ferroelectric Pca2_1 Hf0.5Zr0.5O2(001) film sandwiched between Mo(110) electrodes under short-circuit conditions, 8 cation planes thick, ordered alloy, bcc Mo strained to fit the film, abrupt single-domain model, polarization counted from cubic fluorite, polarized from bottom to top, with one added H atom in the bottom electrode, one per 79 Å², neutral cell by PBEsol on r²SCAN+rVV10 geometries (remark: not checked against measurements) => defect formation energy of the additional H, from H2 at 0 K, without corrections -0.13 eV
shorted FeCAP made of (001)-oriented Pca21 Hf0.5Zr0.5O2 and (111)-oriented, titanium-terminated TiN electrodes, 8 cation planes thick, ordered alloy, rock-salt TiN strained to fit the film, abrupt single-domain model, polarization counted from cubic fluorite, polarized from bottom to top, with one added H atom between cation planes 1 and 2 from the bottom, one per 79 Å², neutral cell by PBEsol on r²SCAN+rVV10 geometries (remark: not checked against measurements; the defect may be spread over several sites; the film became distorted at an interface) => defect formation energy of the additional H, from H2 at 0 K, without corrections 0.11 eV